Simulation summary

Q: What does r²SCAN+DMFT at 600 K with a fixed double counting give for CrPd2 (Immm, #71) (double counting: fixed, bands: r2scan, kelvin: 600)?
A: The resistivity's change with a tenth of the assumed scattering rate is 25 %, the paramagnet's power factor at 600 K by DMFT is 19.8 μW/(cm K²) and the paramagnet's electronic thermal conductivity at 600 K by DMFT is 24.3 W/(m K).

Task: estimate the MPB, on r²SCAN with the gap of HSE06 result for RuB4 (ruthenium tetraboride) (P42/nmc, #137).
Answer: least pitch of two waveguides at 1550 nm 938 nm

Task: estimate the Meep, on r²SCAN result for CaDy3Ni6P6O2 (P4mm, #99) (gap: HSE06, wavelength: 193, period: 100, width: 30, height: 150).
Answer: wire-grid extinction ratio at 193 nm 32.8 dB and wire-grid transmittance at 193 nm 28 %

Task: estimate the r2SCAN result for AgZn2AlS4 (Pmn21, #31) (carriers: holes, per-atom: 0.1).
Answer: superconducting temperature with 0.1 holes per atom in r2SCAN 1.2 K, superconducting temperature by anisotropic theory with 0.1 holes per atom in r2SCAN 1.4 K, electron-phonon coupling λ with 0.1 holes per atom in r2SCAN 0.51 and logarithmic mean energy of the phonons that couple with 0.1 holes per atom in r2SCAN 10.1 meV

Task: estimate the r²SCAN+U result for MoO2F (P4/mmm).
Answer: volume 14.6 Å³ per atom

Task: estimate the G0W0@r²SCAN (with r²SCAN's spin-orbit coupling added) result for MgNb2O4 (P63/mmc, #194).
Answer: calculated least direct gap by G0W0 with spin-orbit coupling 2.49 eV and calculated excess of the least direct gap over the band gap by G0W0 with spin-orbit coupling 0.37 eV

Q: What does HSEsol give for Nd3AlSe6 (Cmc21) (remark: 4f levels left out)?
A: The calculated least direct gap is 2.45 eV and the calculated band gap with spin-orbit coupling is 2.28 eV.

Task: estimate the r²SCAN+rVV10 result for Li2BiSbS4 (P2/m, #10).
Answer: net magnetic moment 0.00 μB per atom

Task: estimate the HSE06 result for Rb4Zn6Ga4SnSb12 (I-43m).
Answer: calculated band gap 1.26 eV

Q: What does r2SCAN give for the (100) surface of Ag2Se (I4132)?
A: The surface energy is 0.33 J/m².

Task: estimate the Meep, on r²SCAN+rVV10 with the gap of HSE06 result for BiAsSe3 (Pnma, #62).
Answer: wire-grid extinction ratio at 365 nm 48.1 dB and wire-grid transmittance at 365 nm 59 %

Q: What does Boltzmann equation in r²SCAN give for Ca3As2O6 (P-1, #2)?
A: The share of the lattice thermal conductivity that is tunnelling between modes at 300 K by the Boltzmann equation in r2SCAN is 26.54 %, the ratio of the best direction's lattice thermal conductivity to the worst's at 300 K by the Boltzmann equation in r2SCAN is 1.50, the lattice thermal conductivity in its worst direction at 300 K by the Boltzmann equation in r2SCAN is 1.49 W/(m K), the mean width of the phonons, as a share of their frequency, in r2SCAN at 300 K is 3.1 % and the mean lattice thermal conductivity at 300 K by the Boltzmann equation in r2SCAN is 1.91 W/(m K).

Task: estimate the r2SCAN result for LaTa3O6 (P63/mcm, #193).
Answer: net magnetic moment 0.00 μB per atom

Task: estimate the r²SCAN+rVV10 result for a LiMoOCl2F3(-111) slab (P-1, #2).
Answer: surface energy 0.24 J/m²

Q: What does r²SCAN+U give for CuCoO2 (P42/mmc, #131)?
A: The bulk modulus is 150 GPa.

Task: estimate the PBEsol result for ScMgCuAu (F-43m, #216).
Answer: shear modulus 38 GPa and Young's modulus 102 GPa

Task: estimate the r²SCAN's bands fitted to HSE06's (with spin-orbit coupling) result for Se5S (C2, #5) (temperature: 600, bands: hse06, carriers: holes, doping: 19).
Answer: band gap of the bands used, in HSE06 with spin-orbit coupling 1.78 eV

Q: What does r²SCAN+rVV10 give for La2BiO2 (Cmce, #64)?
A: The volume is 23.5 Å³ per atom.

Task: estimate the r2SCAN result for the (211) surface of ScVCoB6 (Pmma) (no spin).
Answer: work function 4.51 eV

Task: estimate the r²SCAN+U result for Cu3HfO4 (C2/m, #12).
Answer: density 6.93 g/cm³ and energy above competing phases 84 meV/atom

Q: What does r2SCAN give for PaMnC2 (P4/nmm)?
A: The volume is 11.8 Å³ per atom.

Q: What does r²SCAN+D3 give for a Ba3C(10-10) slab (P63/mcm, #193)?
A: The surface energy is 0.23 J/m².

Q: What does r²SCAN+U give for Lu3Mn5O14 (R-3m, #166)?
A: The bulk modulus is 212 GPa.

Task: estimate the r2SCAN result for Cu4AgSn (F-43m, #216).
Answer: bulk modulus 124 GPa